With HSE06, we obtain for InBSbAs (space group Pmm2) (remark: doubtful: it includes the strain energy of another functional's geometry) an E_form of 0.25 eV per atom.

With PET-MAD-S 1.6 (machine-learned potential), we obtain for ordered Al0.625Ga0.375N (space group C222) (under uniaxial strain of +0.75% in the [100] direction) an energy difference ΔE with respect to the unstrained lattice of 0.684 meV/atom and a uniaxial tensile stress (negative in compression) of 3.374 GPa.

Calculations on W3Pd2 (space group I4/mmm) (on the lattice of Nb3Pd2) with LDA yield a calculated band gap of 0.00 eV.

With r2SCAN+SOC, we obtain for Ga4ScTa2 (space group I4/mmm) ((001) biaxial strain, ε = +1.5%) a calculated band gap of 0.00 eV.

With r2SCANh, we obtain for Cd6BeS3Te4 (space group R3m) (at 8 GPa) a calculated direct gap E_g,dir of 1.060 eV.

With r2SCAN+D3(BJ), we obtain for C4H16Cl4FeN2 (space group P21/c) (at p = 2 GPa) a magnetization M of 0.15 μB/atom.

Calculations on rock-salt zirconium monosulfide (space group Fm-3m) with GFN1-xTB (tight binding) yield a density of states within about 0.2 eV of the Fermi energy of 6.169 states/eV per atom, an average v_F of 0.626 10⁵ m/s and a structural energy difference relative to the P4/nmm form of 40.92 meV/atom.

With EAM (force field), we obtain for Mo4Ag3 (space group Fmmm) (remark: doubtful: it relaxed to a cell whose proportions differ from the given one's by over 8%) a cell volume per atom of 16.7 Å^3/atom.

With rVV10, we obtain for C6H5IN2 (space group P-1) (remark: doubtful) a CBM effective mass of 3.25 m_e.

Calculations on P2Pd8Sb (space group C2/m) (under biaxial strain of +1.5% in the (100) plane, other dimensions fixed) with HSE06 yield a calculated band gap of 0.00 eV.

With r²SCAN, we obtain for Ba2Ga2O5 (space group Imma) (remark: doubtful) a hole effective mass (harmonic mean over directions) of 1.877 m_e.

Calculations on As3BiGa4 (space group P-43m) with r²SCAN yield a theoretical density of 5.946 g cm⁻³, a mean distance to the closest neighbouring atom of 2.511 Å and a lattice parameter along the a axis of 5.839 Å.

Calculations on Co2Mn3Ni2Pt (space group Fmm2) with r²SCAN (remark: doubtful: it relaxed to a cell whose proportions differ from the given one's by over 8%) yield a magnetization M of 0.00 μB/atom.

With HSE06, we obtain for GeSeZn (space group P3m1) (remark: doubtful: it includes the strain energy of another functional's geometry) an E_form of 0.00 eV per atom.

Calculations on AuIO2Pb2 (space group R-3m) with MACE-MPA-0 (machine-learned potential) yield an elastic stiffness constant C44 of 3.55 GPa, an isotropic Poisson ratio (VRH) of 0.447, a longitudinal sound velocity v_l (polycrystalline) of 2.630 km s⁻¹, a speed of sound (shear waves, polycrystal) of 0.818 km s⁻¹ and a θ_D from elastic constants of 94.04 K.

With PBEsol, we obtain for Al5P3As2 (space group C2) (remark: doubtful) a CBM effective mass of 0.31 m_e.

With AM05, we obtain for Mn4Si7 (space group P-4c2) (+1.6% uniaxial strain along [001]) a calculated band gap of 0.76 eV. Measurements on unstrained Mn4Si7 (P-4c2) find a band gap of 0.6 eV (from intrinsic conduction above 500 C, compositions MnSi1.73 to MnSi1.75).

Calculations on HfRe2S3Se2Te (space group Cm) with r2SCAN+rVV10 yield a lattice parameter along the a axis of 17.17 Å, a cell length b of 3.344 Å, a lattice parameter c of 6.809 Å, a theoretical density of 8.306 g cm⁻³, a mean distance to the closest neighbouring atom of 2.470 Å and a cell angle beta (conventional cell) of 107.5 degrees.

With LDA, we obtain for AgI4Ni (space group C2) (applied [010]–[100] shear of +1.5%) a max. atomic spin moment m_s of 1.072 Bohr magnetons.

With mBEEF, we obtain for C8H4Cr2Se8P2 (space group Cmce) (remark: doubtful: it includes the strain energy of another functional's geometry) an E_form of 0.68 eV per atom.

Calculations on CO2-III (space group Cmce) with rev-vdW-DF2 yield a hole effective mass (harmonic mean over directions) of 2.897 m_e.

With rVV10, we obtain for C3H12InN (space group R3m) (at p = 3 GPa) a calculated direct gap E_g,dir of 4.810 eV.

With PBEsol, we obtain for Fr2AsOF5 (space group I4mm) (remark: doubtful: the cell isn't fully relaxed) a cell volume per atom of 21.3 Å^3/atom.

Calculations on ordered Cd0.6Zn0.4Te (space group Cm) with LDA (remark: doubtful: it includes the strain energy of another functional's geometry) yield an E_form of -0.35 eV per atom.

With GW (G0W0 from HSE06), we obtain for In2O2ClBr (space group Pmm2) a calculated band gap of 4.52 eV.

Calculations on MoNb2O8 (space group Cmm2) (at p = 2.5 GPa) with GW (G0W0 from r2SCAN) yield a calculated direct gap E_g,dir of 2.905 eV.

With PBEsol, we obtain for ThRhAs (space group F-43m) (remark: doubtful) a hole effective mass (harmonic mean over directions) of 0.218 m_e.

With LDA, we obtain for germanium-IV (remark: without LO-TO splitting) a top zone-centre optical mode of 257 1/cm. Measurements on Ge (diamond, Fd-3m) find a highest zone-centre phonon of 300.7 cm⁻¹ (single crystal, 298 K, Raman scattering).

With r2SCANh, we obtain for SSeTe2Zn4 (space group C2) a calculated band gap of 2.37 eV.

Calculations on S2SeTe3Zn6 (space group P1) (at p = 1 GPa) with HSE06 yield a calculated direct gap E_g,dir of 2.230 eV.

Calculations on UBi2O6 (space group P-3m1) (+2% biaxial strain in the (0001) plane) with r²SCAN yield a lattice parameter along the a axis of 3.979 Å, a lattice parameter c of 9.295 Å, a theoretical density of 9.797 g cm⁻³, a mean distance to the closest neighbouring atom of 2.196 Å, a shortest bond length from U to its first coordination sphere of 1.969 Å and a longest U–X distance (X = first-shell neighbor) of 1.969 Å.

Calculations on BInN2 (space group P-3m1) with LDA yield a density of states within about 0.2 eV of the Fermi energy of 0.261 states/eV per atom.